Computed values

According to PBEsol, L10 NiPt (P4/mmm, tetragonal) has a density of 16.42 g/cc, a nearest-neighbor distance averaged over all atoms of 2.603 Å, a length of lattice vector a of 2.683 Å, a unit cell dimension c of 3.565 Å and a min. NN distance for Pt of 2.603 Å.

At the LDA level, tetragonal BaAuTeF (P4/nmm, tetragonal) shows a density of 8.871 g/cc, a nearest-neighbor distance averaged over all atoms of 2.717 Å, a length of lattice vector a of 4.491 Å, a unit cell dimension c of 8.925 Å and an Au-site bond length averaged over the 4 nearest neighbours of 2.810 Å.

At the r2SCAN level, BiSi3 (Im-3m) (+1% biaxial strain in the (001) plane) shows a density of 5.736 g/cc, a nearest-neighbor distance averaged over all atoms of 2.746 Å, a min. Bi–1NN distance of 2.746 Å, a maximum distance from Bi to its first-shell neighbors of 2.780 Å and a (001) out-of-plane strain of -0.223 %.

At the PBEsol level, cubic TaGe (F-43m, cubic) shows a density of 8.683 g/cc, a nearest-neighbor distance averaged over all atoms of 2.507 Å, a length of lattice vector a of 5.789 Å and a Ta-site bond length averaged over the 4 nearest neighbours of 2.507 Å.

According to PBE, CaZrSn2Si2 (Imm2) has a density of 4.929 g/cc, a nearest-neighbor distance averaged over all atoms of 2.747 Å, a length of lattice vector a of 3.667 Å, a lattice parameter b of 3.825 Å, a unit cell dimension c of 20.42 Å and a Sn-site bond distance averaged over the first neighbor shell of 2.689 Å.

At the PBEsol level, hexagonal ScCl3 (scandium chloride) (P63/m, hexagonal) shows a density of 2.306 g/cc, a nearest-neighbor distance averaged over all atoms of 2.496 Å, a length of lattice vector a of 8.704 Å, a unit cell dimension c of 3.321 Å and a Sc-site bond length averaged over the 9 nearest neighbours of 2.828 Å. In the lab, ScCl3 (rhombohedral, R-3) shows a density of 2.39 g/cm³ (298 K, X-ray density).

According to r²SCAN+D3(BJ), trigonal ScB5N6 (P3m1, trigonal) has a density of 2.416 g/cc, a nearest-neighbor distance averaged over all atoms of 1.546 Å, a length of lattice vector a of 2.560 Å, a unit cell dimension c of 22.16 Å and a Sc-site bond length averaged over the 3 nearest neighbours of 1.883 Å.

According to PBEsol, triclinic ordered Mg0.25Cd0.75Te (P1, triclinic) (Cm-ordered, unlike-pair fraction 42%) has a density of 5.318 g/cc and a nearest-neighbor distance averaged over all atoms of 2.800 Å.